Calculated properties

We ran r²SCAN+rVV10 with PBEsol's Born charges and ε∞ on the 4-formula-unit SrTiO3 perovskite supercell with 1 Hf substituted for Ti (epitaxial (001) film, +1% misfit strain, single-domain P1 phase, pseudocubic frame with a ≤ b, at 0 K and constant strain) (remark: this method missed its lab check; for one orientation of the dopants; seems to include a switch that may be irreversible; the cell is polar, so this may be a frozen ferroelectric's response; r2SCAN+rVV10 missed a lab check of how strain shifts anatase's soft mode; omits the quantum motion that keeps real SrTiO3 non-polar) and found that its change in out-of-plane polarization from 0 to 1 MV/cm, for the softer sign of the field is 25.26 μC cm⁻² and its energy-storage density W at 1 MV/cm normal to the film in the softer sense is 7.28 J/cm³.

When the 8-formula-unit SrTiO3 perovskite supercell with 4 Ca substituted for Sr (one quasi-random cell, (001) film at -1% biaxial strain, space group Pm, pseudocubic axes a ≤ b, single domain at 0 K and fixed strain) is calculated with GGA-PBEsol (remark: the same calculation in r2SCAN+rVV10 missed its lab check; the perovskite cell's tilts and polarity may come from its cation order; for one orientation of the dopants; the cell is polar, so this may be a frozen ferroelectric's response; r2SCAN+rVV10 missed a lab check of how strain shifts anatase's soft mode; omits the quantum motion that keeps real SrTiO3 non-polar), the change in out-of-plane polarization from 0 to 1 MV/cm, for the softer sign of the field is 6.74 μC cm⁻² and the energy-storage density W at 1 MV/cm normal to the film in the softer sense is 3.73 J/cm³.